compound	case	theory	remark	result
the gas-phase dissociative electron attachment e⁻ + StBu → (CH3)2CS + CH3⁻	parent molecule: tert-butanethiyl radical	ωB97M-V//ωB97X-D3(BJ)	not checked against measurements	Eth (thermochemical, 0 K) 1.30 eV
bare Cu(111)	reaction Hf(NMe2)4 → C8H23HfN4* + H* (by C-H scission; Hf(NMe2)4 = tetrakis(dimethylamido)hafnium) at a full inhibitor layer of methanethiol (bound by MeSH → CH3S* + ½ H2; 6.1 per nm²), less one molecule per cell,, 1.48 nm² cell, gas at 10 Pa	transition-state theory on rev-vdW-DF2//r2SCAN+rVV10	not checked against measurements; a product has no bond to the surface, and might desorb; assumes that the H is carried off; the inhibitors move aside, over an unknown barrier; with estimated vibrations	lg(r_net / s⁻¹) per site, competing pathways excluded, T = 150 °C -9.6; lg(r_net / s⁻¹) per site, competing pathways excluded, T = 250 °C -8.8; lg(r_net / s⁻¹) per site, competing pathways excluded, T = 350 °C -8.2